Computed values

We ran MACE-MPA-0 (machine-learned potential) on orthorhombic Hf2Ir3Ni3 in Pmmm, No. 47 and found that its Voigt–Reuss–Hill shear modulus is 115.2 GPa, its polycrystalline Young's modulus (Hill) is 294.4 GPa, its isotropic Poisson ratio (VRH) is 0.278, its longitudinal sound speed in the polycrystalline material is 4.848 km s⁻¹, its polycrystalline transverse sound velocity is 2.691 km s⁻¹ and its elastic Debye temperature θD is 366.1 K.
When ScSeCl in Pmmn is calculated with PET-OMAD-S+D3(BJ) (machine-learned potential), the Voigt–Reuss–Hill shear modulus is 20.09 GPa, the polycrystalline Young's modulus (Hill) is 51.17 GPa and the isotropic Poisson ratio (VRH) is 0.273.
We ran PET-OMat-S (machine-learned potential) on tetragonal Pd6Si in P4/mmm, No. 123 (using the Au6Si cell parameters) and found that its Voigt–Reuss–Hill shear modulus is 22.97 GPa, its polycrystalline Young's modulus (Hill) is 61.28 GPa, its C11 is 87.95 GPa, its C12 is 52.13 GPa, its C13 is 46.92 GPa and its C33 is 86.80 GPa.
We ran MACE-MPA-0 (machine-learned potential) on trigonal Ta2Mo3C2N3 in P3m1, No. 156 and found that its Voigt–Reuss–Hill shear modulus is 105.6 GPa, its polycrystalline Young's modulus (Hill) is 287.5 GPa, its C11 is 521.3 GPa, its C12 is 249.8 GPa, its C13 is 233.8 GPa and its C33 is 637.5 GPa.
We ran SevenNet-l3i5 (machine-learned potential) on trigonal InAlPAs in P3m1, No. 156 and found that its Voigt–Reuss–Hill shear modulus is 32.25 GPa, its polycrystalline Young's modulus (Hill) is 82.48 GPa, its C11 is 105.3 GPa, its C12 is 39.07 GPa, its C13 is 36.48 GPa and its C33 is 126.0 GPa.
When monoclinic Cu2B2S3Se in C2, No. 5 (C2 ordering, 42% unlike pairs) is calculated with PET-OMAD-S (machine-learned potential), the Voigt–Reuss–Hill shear modulus is 60.27 GPa, the polycrystalline Young's modulus (Hill) is 153.9 GPa, the highest phonon frequency at q = 0 for the cell used in the calculation is 643.5 cm-1, the E_rel (reference: C2 ordering, 50% unlike pairs) is 1.972 meV atom⁻¹, the isotropic Poisson ratio (VRH) is 0.276 and the longitudinal sound speed in the polycrystalline material is 6.463 km s⁻¹.
We ran SevenNet-0 (machine-learned potential) on tetragonal CsLaGe2O6 in P4/mmm, No. 123 and found that its Voigt–Reuss–Hill shear modulus is 88.85 GPa, its polycrystalline Young's modulus (Hill) is 220.9 GPa, its C11 is 222.3 GPa, its C12 is 103.3 GPa, its C13 is 98.89 GPa and its C33 is 243.2 GPa.
When Ta4Nb5 in I4/mmm is calculated with PET-OMAD-S (machine-learned potential), the Voigt–Reuss–Hill shear modulus is 21.51 GPa, the polycrystalline Young's modulus (Hill) is 61.73 GPa, the C11 is 193.5 GPa, the C12 is 141.0 GPa, the C13 is 141.5 GPa and the C33 is 193.8 GPa.
We ran SevenNet-l3i5 (machine-learned potential) on tetragonal AuCu8 in I4/mmm, No. 139 and found that its Voigt–Reuss–Hill shear modulus is 35.64 GPa, its polycrystalline Young's modulus (Hill) is 99.16 GPa, its C11 is 209.9 GPa, its C12 is 106.0 GPa, its C13 is 140.5 GPa and its C33 is 173.6 GPa.
When trigonal Ti6Pb2O in P-3m1, No. 164 is calculated with PET-MAD-S 1.6 (machine-learned potential), the Voigt–Reuss–Hill shear modulus is 38.99 GPa, the polycrystalline Young's modulus (Hill) is 104.7 GPa, the C11 is 155.0 GPa, the C12 is 92.07 GPa, the C13 is 74.07 GPa and the C33 is 205.0 GPa.
We ran r²SCAN on trigonal Ga4AlBAs6 in P3m1, No. 156 (using the Ga4AlBP6 cell parameters) and found that its Voigt–Reuss–Hill shear modulus is 53.97 GPa, its polycrystalline Young's modulus (Hill) is 142.2 GPa, its C11 is 206.5 GPa, its C12 is 87.66 GPa and its C13 is 84.06 GPa.
When trigonal ordered CdSe0.5Te0.5 in P3m1, No. 156 is calculated with PET-MAD-S 1.6+D3(BJ) (machine-learned potential), the Voigt–Reuss–Hill shear modulus is 9.10 GPa, the polycrystalline Young's modulus (Hill) is 25.52 GPa, the total energy with respect to the Pmn21 structure is 11.20 meV atom⁻¹, the isotropic Poisson ratio (VRH) is 0.402, the longitudinal sound speed in the polycrystalline material is 3.117 km s⁻¹ and the polycrystalline transverse sound velocity is 1.264 km s⁻¹.
When orthorhombic Zr3AlTe in Cmcm, No. 63 is calculated with PET-OMAD-S (machine-learned potential), the Voigt–Reuss–Hill shear modulus is 32.66 GPa, the polycrystalline Young's modulus (Hill) is 86.44 GPa, the isotropic Poisson ratio (VRH) is 0.323, the longitudinal sound speed in the polycrystalline material is 4.563 km s⁻¹, the polycrystalline transverse sound velocity is 2.331 km s⁻¹ and the elastic Debye temperature θD is 270.8 K.
When rhombohedral RaSnF6 in R-3, No. 148 is calculated with GGA-PBEsol, the Voigt–Reuss–Hill shear modulus is 22.70 GPa, the polycrystalline Young's modulus (Hill) is 56.11 GPa, the C11 is 69.45 GPa, the C12 is 15.73 GPa and the C13 is 12.70 GPa.
We ran GFN1-xTB (tight binding) on trigonal SnZr3S4Se4 in P3m1, No. 156 (remark: doubtful: it relaxed to a cell whose proportions differ from the given one's by over 8%) and found that its Voigt–Reuss–Hill shear modulus is 15.19 GPa, its polycrystalline Young's modulus (Hill) is 41.00 GPa, its C11 is 96.54 GPa, its C12 is 32.56 GPa and its C13 is 27.07 GPa.
We ran PET-OMAD-S (machine-learned potential) on orthorhombic BeCu2SiS4 in Ama2, No. 40 and found that its Voigt–Reuss–Hill shear modulus is 40.25 GPa, its polycrystalline Young's modulus (Hill) is 105.4 GPa, its highest phonon frequency at q = 0 for the cell used in the calculation is 568.5 cm-1, its configurational energy (I-42m ordering taken as zero) is 0.460 meV atom⁻¹, its isotropic Poisson ratio (VRH) is 0.309 and its longitudinal sound speed in the polycrystalline material is 6.262 km s⁻¹.
We ran PET-OMAD-S (machine-learned potential) on rhombohedral HfW2Si2C5 in R3m, No. 160 and found that its Voigt–Reuss–Hill shear modulus is 65.47 GPa, its polycrystalline Young's modulus (Hill) is 177.8 GPa, its C11 is 319.0 GPa, its C12 is 138.5 GPa, its C13 is 142.6 GPa and its C33 is 401.6 GPa.
When trigonal Cs2NaAlI6 in P-3m1, No. 164 is calculated with PET-OMat-S (machine-learned potential), the Voigt–Reuss–Hill shear modulus is 2.85 GPa, the polycrystalline Young's modulus (Hill) is 7.35 GPa, the C11 is 13.25 GPa, the C12 is 4.98 GPa, the C13 is 0.69 GPa and the C33 is 13.64 GPa.
When La2Rh3Cd in R-3m (on the lattice of La2Rh3Zn) is calculated with PET-MAD-S 1.6 (machine-learned potential), the Voigt–Reuss–Hill shear modulus is 46.84 GPa, the polycrystalline Young's modulus (Hill) is 126.7 GPa, the C11 is 194.4 GPa, the C12 is 76.94 GPa, the C13 is 131.3 GPa and the C33 is 285.4 GPa.
When Hg3STe2 in Imm2 is calculated with r²SCAN, the Voigt–Reuss–Hill shear modulus is 14.04 GPa, the polycrystalline Young's modulus (Hill) is 38.11 GPa, the isotropic Poisson ratio (VRH) is 0.357, the longitudinal sound speed in the polycrystalline material is 2.876 km s⁻¹, the polycrystalline transverse sound velocity is 1.355 km s⁻¹ and the elastic Debye temperature θD is 142.8 K.
We ran r²SCAN on cubic Ba2UNiO6 in Fm-3m, No. 225 and found that its Voigt–Reuss–Hill shear modulus is 58.57 GPa, its polycrystalline Young's modulus (Hill) is 152.1 GPa, its C11 is 196.2 GPa, its C12 is 90.92 GPa, its C44 is 62.88 GPa and its largest single-site spin moment (m_max) is 1.621 μB.
When NbPd2CoSi4 in Pm is calculated with PET-OMat-S (machine-learned potential), the Voigt–Reuss–Hill shear modulus is 52.37 GPa, the polycrystalline Young's modulus (Hill) is 139.7 GPa, the isotropic Poisson ratio (VRH) is 0.334, the longitudinal sound speed in the polycrystalline material is 5.516 km s⁻¹, the polycrystalline transverse sound velocity is 2.754 km s⁻¹ and the elastic Debye temperature θD is 378.7 K.
We ran SevenNet-0 (machine-learned potential) on ScPtCu2 in P4/mmm (remark: doubtful: it relaxed to a cell whose proportions differ from the given one's by over 8%) and found that its Voigt–Reuss–Hill shear modulus is 32.20 GPa, its polycrystalline Young's modulus (Hill) is 88.04 GPa, its C11 is 183.5 GPa, its C12 is 120.6 GPa, its C13 is 86.19 GPa and its C33 is 108.7 GPa.
When trigonal NaCrSe2 in P-3m1, No. 164 is calculated with PET-OMat-S (machine-learned potential), the Voigt–Reuss–Hill shear modulus is 26.71 GPa, the polycrystalline Young's modulus (Hill) is 67.17 GPa, the C11 is 92.13 GPa, the C12 is 29.60 GPa, the C13 is 24.45 GPa and the C33 is 76.09 GPa.